Computed values

Formula	Symmetry	System	Functional	Mean distance to the nearest neighbour [Å]	Height between the outermost atoms [Å]	Mean spacing of the layers [Å]
InP	No. 129	two-dimensional (2D) nanosheet, 2-layer-thick film	PBE+D3(BJ)	2.678	7.385	4.350